Simulation summary

HSE06+SOC run on CaPdP₂O₇ (Imma, no. 74), free holes finished: absolute Seebeck coefficient S(T = 600 K) at doping level N = 1e+18 cm⁻³ = 700 μV K⁻¹, absolute Seebeck coefficient S(T = 600 K) at doping level N = 1e+19 cm⁻³ = 501 μV K⁻¹, absolute Seebeck coefficient S(T = 600 K) at doping level N = 1e+20 cm⁻³ = 301 μV K⁻¹, absolute Seebeck coefficient S(T = 600 K) at doping level N = 1e+21 cm⁻³ = 86 μV K⁻¹
r²SCAN+SOC run on IrN2 (P21/c) (remark: The undoped crystal's own electrons and holes change the coefficient by 10 μV/K or more up to 10¹⁹ per cm³ at 600 K and up to 10²⁰ at 900 K, and the second set's often at heavier doping and lower temperature too. Those values hang on the gap, and on giving electrons and holes the same relaxation time. r2SCAN usually makes a gap too narrow. HSE06 gives these bands a gap of 1.10 eV) finished: S (undoped, third-best conducting axis, 300 K) = -66 μV K⁻¹, S (undoped, third-best conducting axis, 600 K) = -53 μV K⁻¹, S (undoped, third-best conducting axis, 900 K) = -60 μV K⁻¹
r²SCAN+SOC run on LaAg(CO₃)₂ (C2/c, no. 15), free holes (remark: The holes are so heavy that they may hop rather than move in bands, which the calculation assumes) finished: absolute Seebeck coefficient S(T = 600 K) at doping level N = 1e+18 cm⁻³ = 835 μV K⁻¹, absolute Seebeck coefficient S(T = 600 K) at doping level N = 1e+19 cm⁻³ = 637 μV K⁻¹, absolute Seebeck coefficient S(T = 600 K) at doping level N = 1e+20 cm⁻³ = 438 μV K⁻¹, absolute Seebeck coefficient S(T = 600 K) at doping level N = 1e+21 cm⁻³ = 235 μV K⁻¹
DFT-r2SCAN run on ZnGaAlS4 (I-4), at 300 K finished: median MFP of heat-carrying phonons = 190 nm, median group speed of heat-conducting phonon modes = 3.0 km s⁻¹, median relaxation time of heat-carrying phonons = 58 ps
DFT-r2SCAN run on 1:2 ordered perovskite Ba₃ZnTa₂O₉, T/K = 600 finished: frequency below which phonons contribute 50% of κ_L = 77 1/cm, frequency below which phonons contribute 90% of κ_L = 354 1/cm
HSE06+SOC run on C6H6BrCdNO3 (P-1), electrons finished: absolute Seebeck coefficient S(T = 900 K) at doping level N = 1e+18 cm⁻³ = -734 μV K⁻¹, absolute Seebeck coefficient S(T = 900 K) at doping level N = 1e+19 cm⁻³ = -535 μV K⁻¹, absolute Seebeck coefficient S(T = 900 K) at doping level N = 1e+20 cm⁻³ = -336 μV K⁻¹, absolute Seebeck coefficient S(T = 900 K) at doping level N = 1e+21 cm⁻³ = -131 μV K⁻¹
r²SCAN+rVV10 and r²SCAN run on Cd₂Ge₂As₃P (C2, no. 5) finished: largest longitudinal piezoelectric stress constant = 0.07 C/m², maximum d_33 over all directions = 0.7 pC/N, max. piezo charge constant d (shear mode) = 3.1 pC/N, hydrostatic charge coefficient d_h (absolute value) = 0.5 pC/N, max. longitudinal piezo voltage constant g = 5.2 mV m/N, largest electromechanical coupling k_t² = 0.0 %
r²SCAN+rVV10 run on Ag(XeF2)2(PF6) (I4/mcm) finished: gravimetric heat capacity at constant volume (298 K) = 0.477 kJ/(kg K)
r²SCAN+U+rVV10 run on Cs3V2Br9 (P63/mmc) finished: phonon cutoff frequency = 293 1/cm, frequency of the uppermost LO branch as q → 0 = 293 1/cm, DOS-weighted average phonon frequency ω_av = 108 1/cm, T_D derived from the average phonon frequency = 208 K, largest phonon band gap = 61 1/cm, zero-point vibrational energy (ZPVE) = 20.2 meV per atom
DFT-r2SCAN run on trigonal LaF₃ finished: ε(0) = 15; vs measured: static permittivity 13 (hexagonal)
r²SCAN+rVV10 run on SbSiTe₃ (R3̄, no. 148), T/K = 300 finished: wavenumber below which modes carry 50% of the heat in a polycrystal with 100 nm grains = 33 1/cm, wavenumber below which modes carry 90% of the heat in a polycrystal with 100 nm grains = 94 1/cm
DFT-r2SCAN run on RuSbS (P2₁/c, no. 14) finished: high-frequency dielectric constant = 18.3, lattice contribution to the static dielectric constant = 8.49, refraction index = 4.28, refractive index anisotropy (Δn) = 0.154, normal-incidence reflectivity from ε_∞ = 0.386, electronic polarisability = 11.3 Å³ per formula unit
DFT-r2SCAN run on Sr₂InGaS₅ (Cmc2₁, no. 36), T/K = 300 finished: κ_L ∥ a (within one 100 nm grain) = 1.8 W/(m·K), κ_L along b in a single 100 nm grain = 0.60 W/(m·K), phonon thermal conductivity in the c direction inside one 100 nm grain = 0.83 W/(m·K)
DFT-r2SCAN run on CuZn₂AlS₄ (I4̄2m, no. 121) (remark: signs depend on the cell's orientation) finished: r41 Pockels coefficient = 1.03 pm/V, r63 Pockels coefficient = 0.78 pm/V
DFT-r2SCAN run on Y₂O₃ (R3̄c, no. 167) finished: square root of the c-axis mean-square displacement (MSD) of Y at 298 K = 0.069 Å, u_rms of Y perpendicular to c at 298 K = 0.065 Å, square root of the c-axis mean-square displacement (MSD) of O at 298 K = 0.083 Å, u_rms of O perpendicular to c at 298 K = 0.077 Å
HSE06+SOC run on LaBiO₃ (R3̄, no. 148), n-type conduction finished: absolute Seebeck coefficient S(T = 900 K) at doping level N = 1e+18 cm⁻³ = -700 μV K⁻¹, absolute Seebeck coefficient S(T = 900 K) at doping level N = 1e+19 cm⁻³ = -502 μV K⁻¹, absolute Seebeck coefficient S(T = 900 K) at doping level N = 1e+20 cm⁻³ = -310 μV K⁻¹, absolute Seebeck coefficient S(T = 900 K) at doping level N = 1e+21 cm⁻³ = -148 μV K⁻¹